First-principles data

orthorhombic Cu3InO6 (Cmmm)
functional: DFT (HSE06)
band gap of the HSE06 run from which G0W0 starts: 1.84 eV

rhombohedral Zn2GaMoO5 (R3m), start: HSE06
functional: DFT (HSE06)
band gap of the HSE06 run from which G0W0 starts: 1.27 eV

Ni(SCN)2 (C2/m)
functional: DFT (HSE06)
band gap of the HSE06 run from which G0W0 starts: 2.96 eV

triclinic Fe3In2O6 (P-1), start: HSE06
functional: DFT (HSE06)
band gap of the HSE06 run from which G0W0 starts: 1.41 eV

rhombohedral FeVO3 (R32), start: HSE06
functional: DFT (HSE06)
band gap of the HSE06 run from which G0W0 starts: 1.33 eV

rhombohedral NiTeO3 (R-3), start: HSE06
functional: DFT (HSE06)
band gap of the HSE06 run from which G0W0 starts: 3.98 eV

CuNi9O10 (P-1)
functional: DFT (HSE06)
band gap of the HSE06 run from which G0W0 starts: 2.85 eV

orthorhombic ZnFeO2 (Amm2)
functional: DFT (HSE06)
band gap of the HSE06 run from which G0W0 starts: 0.95 eV

NiN2O2F4 (Pnnm)
functional: DFT (HSE06)
band gap of the HSE06 run from which G0W0 starts: 2.55 eV

monoclinic Cu2ZnMnIn2O6 (Pm)
functional: DFT (HSE06)
band gap of the HSE06 run from which G0W0 starts: 1.46 eV

rhombohedral BaNi4O8 (R-3m)
functional: DFT (HSE06)
band gap of the HSE06 run from which G0W0 starts: 1.61 eV

monoclinic FeMoO4 (C2/m), start: HSE06
functional: DFT (HSE06)
band gap of the HSE06 run from which G0W0 starts: 1.48 eV